First-principles data

substitutional zirconium (Zr_Al) near the interface in an amorphous ZrO2-on-Al2O3 stack, both layers amorphous, 2.0 Å into the amorphous Al2O3 from interface 1, at a site bonded to 5 O by TASK (remark: one site in one model; shallow levels aren't counted) → q for E_VBM ≤ E_F ≤ E_CBM in a-ZrO2 1 e
an S vacancy with added 2 H near the interface of amorphous HfO2 on monolayer WS2, 1.5 Å into the monolayer WS2 from interface 1 by r2SCAN+rVV10 (remark: one site in one model; the passivant doesn't stay bonded at the defect; its depth differs with its charge; this method missed its lab check) → O-H bond distance, charge state +2 0.970 Å, harmonic O-H stretch frequency at charge +2 3705 cm^-1, anharmonic O–H stretch-mode frequency at charge state +2 3535 cm^-1, harmonic O–D stretching frequency, charge state +2 2697 cm^-1, anharmonically corrected O-D stretch wavenumber for charge state +2 2606 cm^-1
P_Si substitutional defect at the (101) twin boundary in C54-type TiSi2, most stable site, one solute atom per 0.80 nm², with a the shortest axis and c the longest by DFT (r2SCAN) → nearest Ti neighbor distance of the P solute 2.48 Å, nearest Si neighbor distance of the P solute 2.52 Å, Bader charge on the P solute atom -1.21 e, atomic volume of the P solute (Voronoi) 13.6 Å^3
monoclinic ZrO2 [P21/c], Ir on Zr's site, charge 0, spin 1/2, about C1 symmetry, nucleus: Ir with 6 O at 1.94 to 2.12 Å, part of the defect and with the most spin by r2SCAN on HSE06 geometries → spin-up minus spin-down electron count in the atom's Voronoi cell 0.711 electrons
Si3N4 on (001)-oriented Si, N atom (bonded to 3 Si at 1.76 to 1.86 Å; 5.2 Å from the defect's centre; 0.1 Å into the amorphous Si3N4 from the interface) at interstitial H (charge +1; 0.4 Å into the Si from the interface) in a stack by PBEsol ΔSCF on HSE06 geometries (remark: atoms' shifts narrowly missed their lab check; one small model of the interface) → E_B(N 1s, with defect) − E_B(N 1s, same atom without defect) 0.21 eV, initial-state N 1s binding energy shift relative to the same atom in the defect-free structure 0.21 eV, final-state contribution to the N 1s core-level shift relative to the same atom without the defect 0.00 eV
SiH3Cl* dissociation into SiH3* and Cl* on Si-terminated CoSi2(111) with 5.4 preadsorbed Co atoms per nm², 1.12 nm² cell by rev-vdW-DF2 (remark: this method missed its lab check on clean surfaces' barriers; the barrier may be too low, as DFT didn't follow the whole path) → E_a of the reverse step, with the products adsorbed apart as the reference 1.04 eV, energy of the activated complex relative to the reactant in the gas phase -1.77 eV
Pd diffusion along the [1-210] symmetric tilt boundary with a (10-11) boundary plane in hcp Ru by DFT (r2SCAN) (remark: this method missed its lab check) → energy difference between substitutional Pd and the most stable state of Pd there 0.00 eV, relative energy of the substitutional Pd–vacancy pair on Ru sites, referenced to the most stable Pd state there 1.66 eV
alpha-gallium oxide [R-3c], substitutional Ni on the Ga site, charge -1, 2 unpaired electrons, no free-carrier scattering, 1e20 defects/cm³, averaged over directions by HSE06 (partly with r2SCAN force constants) + T-matrix and Boltzmann transport (remark: the same calculation in r2SCAN missed its lab check on dopants that give free carriers; the defect's scattering is probably a little low; leaves out scattering by the defect's spin or reorientation) → phonon thermal conductivity at 300 K with mean free paths limited to 20 nm by boundary scattering 5.61 W m⁻¹ K⁻¹, phonon thermal conductivity at 300 K with mean free paths limited to 100 nm by boundary scattering 8.52 W m⁻¹ K⁻¹, phonon thermal conductivity at 300 K with mean free paths limited to 1000 nm by boundary scattering 12.3 W m⁻¹ K⁻¹
stack of two α-In2Se3-type Al2Te3 quintuple layers in the AbBcA BaCcB configuration with their tetrahedrally coordinated sides at the outer surfaces, sites lettered from the bottom, anions in capitals by DFT (LDA) (remark: not checked against measurements) → VB edge position relative to E_vac on the upper side -4.296 eV, E_CBM − E_vac (top side) -3.660 eV
Pca2_1 Hf0.5Zr0.5O2(111) ferroelectric capacitor with Ir(111) electrodes under short-circuit boundary conditions, 6 cation planes thick, ordered alloy, fcc Ir strained to fit the film, abrupt single-domain model, polarization counted from cubic fluorite, with 1/2 O removed and 1/2 F added for each outermost cation at its top interface, polarized toward the top interface by PBEsol on r2SCAN+rVV10 geometries (remark: not checked against measurements) → n-type Schottky barrier shift at the top interface with respect to the stoichiometric case -0.21 eV
zinc-blende AlAs [F-43m], O on As's site, charge -1, Cs symmetry, local vibrational mode: the 7th highest of 8, mostly of atoms other than the defect's O, in a phonon gap by DFT (r2SCAN) (remark: its lab check passed, but had no case like this) → mode frequency (harmonic) 227 cm^-1, harmonic frequency ω with the defect oxygen atom labeled as ¹⁸O instead of ¹⁶O 227 cm^-1
transition state in the aqueous oxidation of the Si-H bond of SiH2(SiH3)-H (a cluster model of silicon) by H2O2 with HCl, 3 further explicit waters, etchant at 1 mol/L, its parts already together, one-step oxidation; at this point: Si-O forms, H-O forms, Si-H breaks, O-O breaks and H transfer by B3LYP-D4/C-PCM → Si–H_LG distance (LG: leaving group) 1.578 Å, magnitude of the unstable-mode frequency 802 cm^-1, length of the partially formed Si-O bond 2.915 Å, angle between the forming bond and the leaving-group bond 11 deg